With DFT-r2SCAN, we obtain for Al2ZrO5 in Cmcm a shear modulus G of 78 GPa and a Young's modulus E of 203 GPa.
Calculations on Ta5Mo4Co in P4/mmm with DFT-PBEsol yield a shear modulus G of 83 GPa and a Young's modulus E of 224 GPa.
Calculations on Tb2Co2Al in Immm with DFT-r2SCAN yield a shear modulus G of 30 GPa and a Young's modulus E of 79 GPa.
With r²SCAN+rVV10, we obtain for La5Sn2Ge in Pbam a shear modulus G of 25 GPa and a Young's modulus E of 65 GPa.
With DFT-r2SCAN, we obtain for ThFe2Al in Pmma a shear modulus G of 36 GPa and a Young's modulus E of 94 GPa.
Calculations on NiGe(BO3)2 in R-3 with DFT-r2SCAN yield a shear modulus G of 112 GPa and a Young's modulus E of 282 GPa.
With r²SCAN+rVV10, we obtain for CoAl15Sb12As4 in R3m a shear modulus G of 27 GPa and a Young's modulus E of 71 GPa.
With DFT-r2SCAN, we obtain for tetragonal scheelite BiVO4 in I41/a a shear modulus G of 47 GPa and a Young's modulus E of 126 GPa.
Calculations on Ca2AgSbO6 in P21/m with r²SCAN+rVV10 yield a shear modulus G of 56 GPa and a Young's modulus E of 147 GPa.
Calculations on α″-Fe8N with DFT-r2SCAN yield a shear modulus G of 83 GPa and a Young's modulus E of 217 GPa.
Calculations on Ag2SnTe3 in Imm2 with r²SCAN+rVV10 yield a shear modulus G of 11 GPa and a Young's modulus E of 32 GPa.
Calculations on Cu16Mg7PdGe8Te32 in I-42m with r²SCAN+rVV10 yield a shear modulus G of 19 GPa and a Young's modulus E of 50 GPa.